* gas-phase reaction NbEt5 → NbEt4 + Et: a collision-limit estimate on PBE0-D3(BJ) (remark: not checked against measurements) upper bound on log10(k∞/s⁻¹) at 200 °C 3.3, upper bound on log10(k∞/s⁻¹) at 300 °C 6.4, upper bound on log10(k∞/s⁻¹) at 400 °C 8.6
* gas-phase reaction HCl + Si(NH2)(OSiH3)3 → NH3 + SiCl(OSiH3)3, second reactant: a molecular model of an amino group on oxide; surface modeled: silicon oxynitride: PBE0-D3(BJ)//ωB97X-D3(BJ) (remark: not checked against measurements) ΔHr(T = 298 K) -31.6 kJ mol⁻¹
* gas-phase reaction Al(CH3O)I2 → AlHI2 + HCHO: r2SCAN+rVV10//PBE0-D3(BJ) (remark: the same calculation in ωB97M-V missed its lab check on main-group barriers; the saddle lies below the separated products) Eyring activation enthalpy at 298 K (single step) 175.1 kJ mol⁻¹
* polar orthorhombic (Pca21) HfO2 with Sr on 3.12% of the cation sites and compensating vacancies on 1.56% of the O sites, (001) film at -2% biaxial strain, one quasi-random Hf31SrO63 cell: HSE06 on r2SCAN+rVV10 geometries (remark: not checked against measurements) theoretical VBM–CBM gap (counting any defect levels) 5.4 eV
* amorphous HfO₂ bearing 6.7 OH groups per square nanometer, intact adsorbed SiCl4, coverage 0.84 per nm²: r2SCAN on r2SCAN+rVV10 geometries (remark: one small patch, and a learned potential made the glass; at best metastable, as a reacted form is lower) adsorbate-induced vacuum level shift relative to the adsorbate-free surface 1.40 eV
* [Ga(H₂O)₆]³⁺ + NCS⁻ ⇌ [Ga(NCS)(H₂O)₅]²⁺ + H₂O in water, ligand, in any protonation state: thiocyanate: ωB97M-V/SMD//B3LYP-D4 with 12 explicit outer waters (remark: this method missed its lab check; the method's mean absolute error on like measurements is 1.8 log units) log10 of the stability constant at 25 °C -2.9, standard molar Gibbs energy of reaction at 25 °C 16.3 kJ mol⁻¹
* antipolar orthorhombic (Pbca) Hf0.5Zr0.5O2 with Al on 12.5% of the cation sites, Si on 6.25% of the cation sites and compensating vacancies on 3.12% of the O sites, stress-free, one quasi-random Hf13Zr13Al4Si2O62 cell: r²SCAN (remark: not checked against measurements) shortest edge length of the pseudo-cubic unit cell 4.966 Å, second-longest pseudocubic lattice parameter 5.069 Å, longest pseudocubic lattice parameter 5.168 Å
* gas-phase oxidative addition RhCp(CO) + SiH4 → RhH(SiH3)Cp(CO): r2SCAN-D4//ωB97X-D3(BJ) (remark: the same calculation in ωB97M-V missed its lab check on transition metals' reaction enthalpies) ΔHr(T = 298 K) -221.8 kJ mol⁻¹
* anatase TiO2 with 1 Be for Ti and 2 F for O in 8 formula units, lowest arrangement found, stress-free, space group P1, the ideal anatase cell's axes a ≤ b, single domain at 0 K and fixed strain: PBEsol (remark: the same calculation in r2SCAN+rVV10 missed its lab check; the cell is polar, so this may be a frozen ferroelectric's response) Tr(ε_static)/3 39.4, static relative permittivity along the a axis 53.8, static εr along b 40.3, static dielectric constant along c 24.1
* clean (111) facet of Cu, reaction [C4H10O3P]* + HfCp(NMe2)3 → NMe2* + [C4H10O3P]Hf(C5H5)(NMe2)2* (HfCp(NMe2)3 = (cyclopentadienyl)tris(dimethylamido)hafnium) at a full inhibitor layer of butylphosphonic acid (bound by BuPO3H2 → PC4H10O3* + ½ H2; 5.4 per nm²), 1.48 nm² cell, gas at 10 Pa: transition-state theory on r2SCAN+rVV10 (remark: not checked against measurements; a higher saddle may lie on the way; a product has no bond to the surface, and might desorb; a surface atom is drawn up, over an unknown barrier; an inhibitor lifts off the surface, over an unknown barrier; from a constrained structure, not a true saddle; the product can fall back, so it assumes a further step that takes 1 s; the true top may be higher; with estimated vibrations) base-10 logarithm of the per-site net rate in s⁻¹ at 150 °C, assuming no competing reactions -23.1, base-10 logarithm of the per-site net rate in s⁻¹ at 250 °C, assuming no competing reactions -21.7, base-10 logarithm of the per-site net rate in s⁻¹ at 350 °C, assuming no competing reactions -20.7
* amorphous ZrSi, melt-quenched: PBEsol (remark: a learned potential made the glass) typical nearest-neighbour Si–Si separation 2.45 Å, typical interatomic distance from silicon to the closest zirconium 2.66 Å, typical nearest-neighbour Zr–Zr separation 3.10 Å
* RuO₄(ads) → RuO₃(ads) + O(ads) on Ru(0001) at a H precoverage of 7.9 nm⁻², 1.02 nm² cell: rev-vdW-DF2 (remark: this method missed its lab check on clean surfaces' barriers; an adsorbed state may be short-lived; it may split as it lands; no saddle, as the path falls straight to the products; the top lies below the separated reactants or products) E_max(proposed path) − E(adsorbed reactant) -0.09 eV